Q: What does HLE17 give for tetragonal Zn4SSeTe2 (P-42m)?
A: The calculated E_g is 1.8 eV.

Task: estimate the DFT (r2SCAN) result for orthorhombic AuBiOSe (Cmme) (on the lattice of AuBiOS).
Answer: calculated E_g 0.0 eV